Computed values

crystal, symmetry, case, theory, remark, result
KPdH, Cmcm, -, LDA, doubtful: it includes the strain energy of another functional's geometry, formation energy -0.22 eV atom⁻¹
RbKMnF6, F-43m, "(110) surface, 11.8 Å film", vdW-DF-C09, -, CBM depth below vacuum 4.53 eV
W6Mo, I4/mmm, "(100) surface, 6.3 Å film", r²SCAN, -, average nearest-neighbor distance 2.598 Å; film thickness t from the outermost nuclear positions 4.513 Å; shortest interatomic distance 2.590 Å
NiCl2, P63mc, "2D slab, 3 ML", HISS, -, net magnetization 0.67 μB per atom
V4SeS3, Pm, -, r²SCAN, -, reflectance at 589 nm 51.23 %; optical constant n at 589 nm 3.258; optical constant n at 193 nm 2.319; extinction coefficient κ (λ = 193 nm) 2.088
LaIrGe2, Cmcm, "(001)-oriented surface, thickness t = 8.7 Å", HISS, -, theoretical bandgap energy 0.00 eV
Sc4Ge2O, I4/mmm, -, vdW-DF-cx, -, DOS near EF (about ±0.4 eV) 0.780 states/eV per atom
Rh2Pt, P-3m1, "(0001)-oriented surface, thickness t = 19.9 Å", WC, doubtful: it includes the strain energy of another functional's geometry, E_surf 2.63 J/m²
Sc2Co3Si, P63/mmc, "(10-10)-oriented surface, thickness t = 12.9 Å", LDA, doubtful: it includes the strain energy of another functional's geometry, E_surf 2.53 J/m²
Ba3Ru2ZnO9, P-3m1, -, SevenNet-0 (machine-learned potential), -, volume per atom 13.7 Å³ per atom
cubic perovskite KZnF3, -, "substitutional Ba impurity at the K site, on 1 of 8 sublattice sites", PBEsol, -, a 4.100 Å; average of the 12 shortest interatomic distances from the doping site 2.812 Å; ΔV_atom/V_atom 3.158 %
ZrSn2S6, P-31m, "2D slab, 2 ML", LDA, -, CBM depth below vacuum 6.21 eV
Cu2SiS3, Fdd2, "(010)-oriented surface, thickness t = 11.0 Å", LDA, doubtful: it includes the strain energy of another functional's geometry, E_surf 0.64 J/m²
SrMnTeO6, P312, "(11-20)-oriented surface, thickness t = 5.1 Å", HSE06, -, CBM depth below vacuum 4.64 eV
Y2Si2O7, P21/m, "Ta substituting for Y, 1 in 8", PBEsol, doubtful: two programs disagree under PBEsol, maximum local spin moment 0.988 μ_B
Cs2GeI4, I4/mmm, "(100)-oriented surface, thickness t = 5.8 Å", LDA, -, theoretical Eg (direct) 1.667 eV
BeZnS2, -, "(010) film, about 12 Å thick ({10-10} on the underlying hexagonal axes), with Se for the outermost S", PBEsol, -, CBM depth below vacuum 3.02 eV
TaNb8, I4/mmm, "(100)-oriented surface, thickness t = 9.8 Å", LDA, doubtful: it includes the strain energy of another functional's geometry, E_surf 2.75 J/m²
Sc3Rh7P4, C2/m, "neutral P vacancy defect (5-fold site), 28-atom simulation cell", GAM, -, DOS near EF (about ±0.4 eV) 0.537 states/eV per atom
ikunolite (Bi4S3), R-3m, "neutral S vacancy (6-fold site), 28-atom cell", r2SCAN+D3(BJ)-ATM, -, DOS near EF (about ±0.4 eV) 0.254 states/eV per atom
Mg15Co, P-6m2, "Li substituting for Mg (site 5 of 5), 1 in 45", AM05, -, DOS near EF (about ±0.4 eV) 0.542 states/eV per atom; spin polarization near the Fermi level -29.36 %; maximum local spin moment 1.179 μ_B
CaRuCuSi2, I-4m2, "(100)-oriented surface, thickness t = 6.0 Å", r2SCAN+SOC, -, DOS near EF (about ±0.2 eV) 0.466 states/eV per atom
In5GaAl2As8, Amm2, -, r2SCAN+rVV10, -, electron effective mass m* 0.05 m_e
CoAuCuSn3, P-3m1, "(10-10)-oriented surface, thickness t = 10.6 Å", OFR2, -, DOS near EF (about ±0.2 eV) 0.621 states/eV per atom